Computed values

Formula  Functional  Remark  Result
the reaction cyclo[CH(O)CHCH2CHCHCH]* → cyclo[CCH(O)CHCH2CHCH]* + H* on Ir(211)  harmonic transition-state theory on optB88-vdW//rev-vdW-DF2  the same calculation in rev-vdW-DF2 missed its lab check on barriers  log10(kf/s⁻¹) at 200 °C 2.3; log10(kf/s⁻¹) at 300 °C 4.2; log10(kf/s⁻¹) at 400 °C 5.5; log10 of the reverse reaction rate per site in s⁻¹ at unit coverages and 300 °C 5.1
the reaction Ir(CH2CHCH2)(CO)2* → Ir(CH2CHCH2)(CO)* + CO* on Al/Ir-terminated IrAl(110)  harmonic transition-state theory on r2SCAN+rVV10//rev-vdW-DF2  the same calculation in rev-vdW-DF2 missed its lab check on barriers  log10(kf/s⁻¹) at 200 °C 10.0; log10(kf/s⁻¹) at 300 °C 10.5; log10(kf/s⁻¹) at 400 °C 10.8; log10 of the reverse reaction rate per site in s⁻¹ at unit coverages and 300 °C 5.0
conversion of adsorbed Hf(NH)Cl₄ and adsorbed hydrogen into adsorbed Hf(NH)Cl₃ and adsorbed HCl on Hf/N-terminated HfN(100)  harmonic transition-state theory on optB88-vdW//rev-vdW-DF2  the same calculation in rev-vdW-DF2 missed its lab check on barriers; the program warned about an electronic state; only an estimate, as no saddle converged; a reactant or product has no intact minimum  log10(kf/s⁻¹) at 200 °C, per site at unit coverages -17.3; log10(kf/s⁻¹) at 300 °C, per site at unit coverages -11.9; log10(kf/s⁻¹) at 400 °C, per site at unit coverages -8.1
CH₃CHC(O)CHCCHCHCH* dissociation to CH₃CHC(O)CHCCHCHC* + H* at the (0001) surface of ruthenium  harmonic transition-state theory on rev-vdW-DF2  this method missed its lab check on barriers  log10(kf/s⁻¹) at 200 °C 11.1; log10(kf/s⁻¹) at 300 °C 11.5; log10(kf/s⁻¹) at 400 °C 11.8; log10 of the reverse reaction rate per site in s⁻¹ at unit coverages and 300 °C 7.9
reaction Nb(N(CH3)2)* + H* → Nb* + HN(CH3)2* on Si-terminated NbSi2(10-12)  harmonic transition-state theory on rev-vdW-DF2  this method missed its lab check on barriers  log10(kf/s⁻¹) at 200 °C, per site at unit coverages -6.5; log10(kf/s⁻¹) at 300 °C, per site at unit coverages -3.2; log10(kf/s⁻¹) at 400 °C, per site at unit coverages -0.8
the reaction Ta(NH)Cl4* → Ta(HCl)NCl3* on N-terminated ε-TaN(10-11)  harmonic transition-state theory on rev-vdW-DF2  this method missed its lab check on barriers; a bond is so stretched that an adsorbate may be little more than its pieces; the barrier may be too low, as DFT didn't follow the whole path; the barrier may be far too high, as the path may not begin at the reactant's lowest pose  log10(kf/s⁻¹) at 200 °C -14.2; log10(kf/s⁻¹) at 300 °C -9.4; log10(kf/s⁻¹) at 400 °C -6.0
surface dissociation step CH₃NC* + * → CH₂NC* + H* on Co/Si-terminated CoSi(100)  harmonic transition-state theory on r2SCAN+rVV10//rev-vdW-DF2  the same calculation in rev-vdW-DF2 missed its lab check on barriers; the slab's lower magnetic state isn't used  log10(kf/s⁻¹) at 200 °C 1.1; log10(kf/s⁻¹) at 300 °C 2.8; log10(kf/s⁻¹) at 400 °C 4.0; log10 of the reverse reaction rate per site in s⁻¹ at unit coverages and 300 °C 8.5
scission of SiF₃CH₃* into SiF₂CH₃* and F* on the (011) face of PtSi terminated by Si (axes b < a < c)  harmonic transition-state theory on r2SCAN+rVV10//rev-vdW-DF2  the same calculation in rev-vdW-DF2 missed its lab check on barriers  log10(kf/s⁻¹) at 200 °C 2.2; log10(kf/s⁻¹) at 300 °C 3.9; log10(kf/s⁻¹) at 400 °C 5.1; log10 of the reverse reaction rate per site in s⁻¹ at unit coverages and 300 °C -5.8; log10 of the reactive sticking coefficient at 300 °C -8.9